Computed values

At the r2SCAN+rVV10 level, triclinic MoSi7Se8S7F (space group P1, triclinic) shows a formation energy of -0.66 eV/atom.
At the r2SCAN+rVV10 level, orthorhombic Zn15GeF32 (space group Cmmm, orthorhombic) (spin polarization neglected) shows a formation energy of -2.58 eV/atom.
According to r2SCAN, orthorhombic ruthenium sesquisilicide has a formation energy of -0.62 eV/atom.
At the r2SCAN level, monoclinic NaMgZnBeScSe5 (space group Pm, monoclinic) shows a formation energy of -1.34 eV/atom.
According to r2SCANh, Ge15OsO32 (space group C2) has a formation energy of -1.73 eV/atom.
According to r2SCAN, orthorhombic LiSr4SiS4 (space group Pban, orthorhombic) has a formation energy of -1.97 eV/atom.
According to HSEsol, cubic lithium pertechnetate (space group F-43m, cubic) has a formation energy of -1.63 eV/atom.
According to r2SCAN+rVV10, rhombohedral ZnTcO3F3 (space group R3, rhombohedral) has a formation energy of -1.99 eV/atom.
At the r2SCAN level, monoclinic Cs2K2Ge2Ta2Si2O15 (space group C2, monoclinic) shows a formation energy of -2.57 eV/atom.
According to optB88-vdW, WSbAsSe2 (space group P312) has a formation energy of -0.29 eV/atom.
According to r2SCAN, orthorhombic Bi2Si2O7 (space group Aea2, orthorhombic) has a formation energy of -2.25 eV/atom.
According to r2SCAN+rVV10, Tl2SrSb4O12 (space group R-3) has a formation energy of -1.76 eV/atom.
According to r2SCAN, trigonal GaTaW8Se3S15 (space group P-3m1, trigonal) has a formation energy of -0.85 eV/atom.
According to r2SCAN, MgAlHf2N4 (space group P4/mmm) has a formation energy of -1.53 eV/atom.
At the r2SCAN+rVV10 level, tetragonal CaPbSe2 (space group P4/mmm, tetragonal) shows a formation energy of -1.49 eV/atom.
At the r2SCAN+D3 level, orthorhombic Ti20S21 (space group Pmm2, orthorhombic) shows a formation energy of -1.68 eV/atom.
At the r2SCAN+D4 level, monoclinic Sc4Hf5Ge8Se24 (space group Cm, monoclinic) shows a formation energy of -1.11 eV/atom.
At the r2SCAN level, trigonal NaMgAlH6 (space group P321, trigonal) shows a formation energy of -0.19 eV/atom.
At the r2SCAN+rVV10 level, K8Hg3CdTe4 (space group Pm-3m) shows a formation energy of -0.86 eV/atom.
In the lab, In2Te5 (phase not stated) shows a formation enthalpy of -45.8 kcal/mol (298 K). At the r2SCAN+rVV10 level, In2Te5 (space group C2/m) shows a formation energy of -0.30 eV/atom.
According to r2SCAN, rhombohedral Sn5As6 (space group R3m, rhombohedral) has a formation energy of 0.00 eV/atom.
According to r2SCAN, Nb3MoCrSiB2 (space group Fmm2) has a formation energy of -0.62 eV/atom.
At the HSEsol level, triclinic Ni8OSe15 (space group P1, triclinic) shows a formation energy of -0.52 eV/atom.
Experiment gives Fe2Mo3O12 (P21/c) a formation enthalpy of -2937 kJ/mol, or -1.791 eV/atom. At the r2SCAN+U level, cubic ferric molybdate (space group Ia-3d, cubic) shows a formation energy of -1.79 eV/atom.
At the r2SCAN level, orthorhombic WCo2Rh (space group Cmcm, orthorhombic) shows a formation energy of -0.04 eV/atom.
At the r2SCAN+U level, orthorhombic Co3Ge5Sb2O20 (space group Cmm2, orthorhombic) shows a formation energy of -1.60 eV/atom.
According to r2SCAN, monoclinic LaAl4C3N (space group Cm, monoclinic) has a formation energy of -0.60 eV/atom.
Measurements on Ta2O5 (phase not stated) find a formation enthalpy of -2031.8 kJ/mol. At the r2SCAN level, hexagonal tantalum pentoxide (space group P6/mmm, hexagonal) shows a formation energy of -2.95 eV/atom.
According to HSE06, triclinic Sr7Sn23Sb2O32 (space group P1, triclinic) (spin polarization neglected) has a formation energy of -1.56 eV/atom.
At the r2SCAN level, YAl3C3 (space group P63/mmc) shows a formation energy of -0.43 eV/atom.
According to r2SCAN, Pd4In3Al (space group R3) has a formation energy of -0.62 eV/atom.
At the PBEsol level, tetragonal SrGeN2 (space group I-42d, tetragonal) shows a formation energy of -0.67 eV/atom.